[PW91] TaS2, two-dimensional (2D) nanosheet (remark: without LO-TO splitting): highest zone-center phonon frequency = 385 cm⁻¹
[GGA-PBEsol] Ti4CN3 (R-3m), biaxially strained by -1.5% in the (0001) plane: volume = 9.3 Å³ per atom